Compound; Symmetry; Theory; Result
hexagonal Sc₆NiSb₂; #189; DFT (r2SCAN); "mass per unit volume 4.80 g/cm3; cohesive energy 4.47 eV/atom; D(EF) 0.657 per eV per atom"
orthorhombic MgSeO₄ (magnesium selenate); #63; r2SCAN+rVV10; "mass per unit volume 3.91 g/cm3; E_hull (compound itself excluded from the hull) -75 meV atom⁻¹; cohesive energy 4.25 eV/atom"